First-principles data

A Cl atom (in Cl3Hf; bonded to Hf) of the adsorbed product of the step O-H* + HfCl4 → O-HfCl3* + HCl on HfO<sub>2</sub>(-111) (monoclinic, hydroxylated, 2.3 terminal OH nm⁻² + 2.3 bridging OH nm⁻²) (at a coverage of 0.76/nm²) was studied in r2SCAN ΔSCF on r2SCAN+rVV10 geometries (remark: not checked against measurements; the product may have lower forms), where its Cl 2p3/2 core-level shift (CLS) from the line of Cl bound to Hf in gas-phase HfCl<sub>4</sub> equals -2.34 eV, its Cl 2p3/2 initial-state shift vs. Hf-bound Cl in HfCl<sub>4</sub>(g) equals -1.35 eV and its final-state term of ΔBE(Cl 2p3/2) vs. gas-phase HfCl<sub>4</sub> (reference Cl bonded to Hf) equals -0.99 eV.

Within PBEsol ΔSCF on r2SCAN+rVV10 geometries, a Cl atom (in Cl3H2HfO3Si; bonded to Si; one of 3 alike) of the adsorbed product of the step Hf-O-H* + SiCl4 → Hf-O-SiCl3* + HCl (earlier: HfCl4 binds at O-H and loses Cl as HCl, then H2O replaces the grafted group's Cl with OH, releasing HCl (three times)) on α-cristobalite SiO<sub>2</sub>(101) surface with 4.9 single silanol groups per nm² (at a coverage of 0.61/nm²) (remark: not checked against measurements; the product may have lower forms) is found to have a Cl 2p3/2 core-level shift (CLS) from the line of Cl bound to Si in gas-phase SiCl<sub>4</sub> of -1.08 eV.

A Cl atom (bonded to 3 Ru of the surface; one of 2 alike) of reacted Si2Cl6 (split into Cl4Si2 (on O and Ru) and 2 × Cl (on Ru)) on Ru(0001)-p(2×2)-O (θ = 1/4, hcp sites) (at a coverage of 0.99/nm²) was studied in RPBE ΔSCF on r2SCAN+rVV10 geometries (remark: not checked against measurements; other products may be lower), where its BE(Cl 2p3/2) + Φ(adsorbate-free surface) − BE(Cl 2p3/2, Cl bonded to Si in Si<sub>2</sub>Cl<sub>6</sub> gas) equals -2.70 eV.

A Cl atom (in Cl3Si; bonded to Si, and to Ir of the surface) of reacted SiCl4 (split into Cl3Si (on Ir) and Cl (on Ir)) on bare Ir(111) (coverage 0.98 per nm²) was studied in r2SCAN ΔSCF on r2SCAN+rVV10 geometries (remark: not checked against measurements; other products may be lower), where its BE(Cl 2p3/2) + Φ(adsorbate-free surface) − BE(Cl 2p3/2, Cl bonded to Si in SiCl<sub>4</sub> gas) equals -2.27 eV, its Cl 2p3/2 XPS shift due to initial-state effects, relative to Si-bound Cl in SiCl<sub>4</sub> vapor, after adding the work function of the surface without adsorbate equals 0.69 eV and its screening term in ΔE<sub>B</sub>(Cl 2p3/2) relative to Si-bound Cl in SiCl<sub>4</sub>(g), with the adsorbate-free work function φ added to the Fermi-referenced E<sub>B</sub> equals -2.96 eV.

Within r2SCAN ΔSCF on r2SCAN+rVV10 geometries, a Cl atom (bonded to Mo, and to 3 Mo of the surface; one of 2 alike) of intact adsorbed MoCl5 on clean Mo(110) surface (at a coverage of 0.89/nm²) (remark: not checked against measurements; may be in another magnetic state; at best metastable, as a reacted form is lower) is found to have a BE(Cl 2p3/2) + Φ(adsorbate-free surface) − BE(Cl 2p3/2, Cl bonded to H in HCl gas) of -3.31 eV, a Cl 2p3/2 XPS shift due to initial-state effects, relative to H-bound Cl in HCl vapor, after adding the work function of the surface without adsorbate of 1.08 eV and a screening term in ΔE<sub>B</sub>(Cl 2p3/2) relative to H-bound Cl in HCl(g), with the adsorbate-free work function φ added to the Fermi-referenced E<sub>B</sub> of -4.39 eV.

A Cl atom (bonded to Zr, and to Al of the surface; Cl-Zr 2.58 Å, Cl-surface Al 2.29 Å) of intact adsorbed ZrCl4 on clean α-Al<sub>2</sub>O<sub>3</sub>(0001) (at a coverage of 0.73/nm²) was studied in r2SCAN ΔSCF on r2SCAN+rVV10 geometries (remark: not checked against measurements), where its Cl 2p3/2 core-level shift (CLS) from the line of Cl bound to Zr in gas-phase ZrCl<sub>4</sub> equals -0.91 eV, its Cl 2p3/2 initial-state shift vs. Zr-bound Cl in ZrCl<sub>4</sub>(g) equals -0.14 eV and its final-state term of ΔBE(Cl 2p3/2) vs. gas-phase ZrCl<sub>4</sub> (reference Cl bonded to Zr) equals -0.77 eV.

A Cl atom (in Cl2HSi; bonded to Si; accepting an H bond from O; one of 2 alike) of reacted SiHCl3 (split into Cl2HSi (on O) and Cl (on Ga)) on amorphous InGaZnO<sub>4</sub> surface with OH at an areal density of 6.9 nm⁻² (at a coverage of 0.86/nm²) was studied in r2SCAN ΔSCF on r2SCAN+rVV10 geometries (remark: not checked against measurements; one small patch, and a learned potential made the glass; the surface is metastable, as it has a lower form; other products may be lower), where its Cl 2p3/2 core-level shift (CLS) from the line of Cl bound to Si in gas-phase SiHCl<sub>3</sub> equals -1.30 eV, its Cl 2p3/2 initial-state shift vs. Si-bound Cl in SiHCl<sub>3</sub>(g) equals -0.14 eV and its final-state term of ΔBE(Cl 2p3/2) vs. gas-phase SiHCl<sub>3</sub> (reference Cl bonded to Si) equals -1.16 eV.